DFT results

When monoclinic LuTaS<sub>4</sub> [P2/m] is calculated with BEEF-vdW, the atomic volume is 24.4 Å^3/atom.
When tetragonal In<sub>8</sub>As<sub>7</sub>Sb [I-42m] is calculated with revM11, the calculated smallest valence-to-conduction band gap at the same k-point is 3.763 eV.